First-principles data

When a surface Co atom (bonded to 12 Co; 2.0 Å below the surface's top heavy atom; one of 16 alike) of Co(0001) with 1 ML of H in fcc sites is calculated with PBEsol ΔSCF on r²SCAN+rVV10 geometries (remark: about the mean of a spin-split line), the Co 2p3/2 binding energy shift relative to the substrate peak is -0.01 eV.

We ran PBEsol ΔSCF on r²SCAN+rVV10 geometries on a surface Co atom (bonded to 7 Si, and to C of the adsorbate; 0.3 Å below the adsorbate-free surface's top heavy atom) beside intact adsorbed CO on adsorbate-free (111) surface of CoSi2 with Si/Co/Si as its top three atomic layers (adsorbed at an areal density of 0.91/nm²) (remark: its lab check passed, but had no case like this) and found that its Co 2p3/2 binding energy shift relative to the substrate peak is 0.46 eV.

We ran r²SCAN ΔSCF on r²SCAN+rVV10 geometries on a Co atom (in C10H9Co2O4; bonded to 4 C and Co, and to 2 Al and Ru of the surface) of reacted dicobalt hexacarbonyl tert-butylacetylene (split into C10H9Co2O4 (on Al and Ru), 2 × CO (on Ru) and H (on Ru)) on bare RuAl(110) (coverage 1.00 per nm²) (remark: not checked against measurements; other products may be lower; less sure for a transition metal in a compound) and found that its core-level Co 2p3/2 binding-energy shift (relative to Co bonded to 5 C and Co in gaseous CCTBA, after adding the adsorbate-free surface's work function) is -2.70 eV, its initial-state part of the Co 2p3/2 shift (relative to Co bonded to 5 C and Co in gaseous CCTBA, after adding the adsorbate-free surface's work function) is -0.52 eV and its final-state (screening) part of the Co 2p3/2 shift (relative to Co bonded to 5 C and Co in gaseous CCTBA, after adding the adsorbate-free surface's work function) is -2.18 eV.

When a Co atom (bonded to 3 C and N, and to Si of the surface) of intact adsorbed Co(CO)3(NO) on clean Si(100)-p(2×2) with buckled dimers (adsorbed at an areal density of 0.85/nm²) is calculated with PBEsol ΔSCF on r²SCAN+rVV10 geometries (remark: not checked against measurements; less sure for a transition metal in a compound), the Co 2p3/2 core-level binding energy shift ΔE_B referenced to Co coordinated by N and 3 C in the free Co(CO)3(NO) molecule is -2.63 eV.

We ran r²SCAN ΔSCF on r²SCAN+rVV10 geometries on a Co atom (bonded to 7 C) of intact adsorbed CoCp(CO)2 on Mo(110)-(2×1)-O (θ = 1/2, 3-fold hollow sites) (adsorbed at an areal density of 0.89/nm²) (remark: not checked against measurements; less sure for a transition metal in a compound) and found that its core-level Co 2p3/2 binding-energy shift (relative to Co bonded to 7 C in gaseous CoCp(CO)2, after adding the adsorbate-free surface's work function) is -2.14 eV, its initial-state part of the Co 2p3/2 shift (relative to Co bonded to 7 C in gaseous CoCp(CO)2, after adding the adsorbate-free surface's work function) is 1.09 eV and its final-state (screening) part of the Co 2p3/2 shift (relative to Co bonded to 7 C in gaseous CoCp(CO)2, after adding the adsorbate-free surface's work function) is -3.23 eV.

We ran PBEsol ΔSCF on r²SCAN+rVV10 geometries on a Co atom (bonded to 5 C and Co; one of 2 alike) of gaseous dicobalt hexacarbonyl tert-butylacetylene (CCTBA) (gas phase, single molecule) (remark: less sure for a transition metal in a compound) and found that its core-level Co 2p3/2 binding-energy shift (relative to Co bonded to 7 C in gaseous CoCp(CO)2) is 0.41 eV.

When a Co atom (in a molecule with no bond to the surface; bonded to 5 C and Co; one of 2 alike) of intact adsorbed dicobalt hexacarbonyl tert-butylacetylene on amorphous SiO2 with 4.1 OH groups/nm² (adsorbed at an areal density of 0.69/nm²) is calculated with PBEsol ΔSCF on r²SCAN+rVV10 geometries (remark: not checked against measurements; one small patch, and a learned potential made the glass; the surface is metastable, as it has a lower form; less sure for a transition metal in a compound), the core-level Co 2p3/2 binding-energy shift (relative to Co bonded to 5 C and Co in gaseous CCTBA) is -0.68 eV.

We ran RPBE ΔSCF on r²SCAN+rVV10 geometries on a Co atom (bonded to 7 C, and to 2 Ru of the surface) of intact adsorbed CoCp(CO)2 on Ru(0001) with one hcp-bound O atom per four top-layer Ru atoms (2×2 periodicity) (adsorbed at an areal density of 0.99/nm²) (remark: not checked against measurements; less sure for a transition metal in a compound) and found that its core-level Co 2p3/2 binding-energy shift (relative to Co bonded to 7 C in gaseous CoCp(CO)2, after adding the adsorbate-free surface's work function) is -2.13 eV.

When a Co atom (bonded to 7 C, and to Hf of the surface) of intact adsorbed CoCp(CO)2 on (-111)-oriented monoclinic HfO2 after surface hydroxylation (2.3 × 10¹⁴ terminal and 2.3 × 10¹⁴ bridging OH groups/cm²) (adsorbed at an areal density of 0.76/nm²) is calculated with PBEsol ΔSCF on r²SCAN+rVV10 geometries (remark: not checked against measurements; a bond of the surface opens; less sure for a transition metal in a compound), the core-level Co 2p3/2 binding-energy shift (relative to Co bonded to 7 C in gaseous CoCp(CO)2) is -1.40 eV.

We ran RPBE ΔSCF on r²SCAN+rVV10 geometries on a Co atom (in C10H10Co2O4; bonded to 4 C, and to 3 Rh of the surface) of reacted dicobalt hexacarbonyl tert-butylacetylene (split into C10H10Co2O4 (on Rh) and 2 × CO (on Rh)) on bare Rh(111) (coverage 1.01 per nm²) (remark: not checked against measurements; other products may be lower; less sure for a transition metal in a compound) and found that its core-level Co 2p3/2 binding-energy shift (relative to Co bonded to 5 C and Co in gaseous CCTBA, after adding the adsorbate-free surface's work function) is -2.93 eV.

When a Co atom (in C6H5CoO; bonded to 6 C, and to 3 W of the surface) of reacted CoCp(CO)2 (split into C6H5CoO (on W) and CO (on W)) on clean W(110) (adsorbed at an areal density of 0.88/nm²) is calculated with r²SCAN ΔSCF on r²SCAN+rVV10 geometries (remark: not checked against measurements; other products may be lower; less sure for a transition metal in a compound), the core-level Co 2p3/2 binding-energy shift (relative to Co bonded to 7 C in gaseous CoCp(CO)2, after adding the adsorbate-free surface's work function) is -2.70 eV, the initial-state part of the Co 2p3/2 shift (relative to Co bonded to 7 C in gaseous CoCp(CO)2, after adding the adsorbate-free surface's work function) is 0.62 eV and the final-state (screening) part of the Co 2p3/2 shift (relative to Co bonded to 7 C in gaseous CoCp(CO)2, after adding the adsorbate-free surface's work function) is -3.32 eV.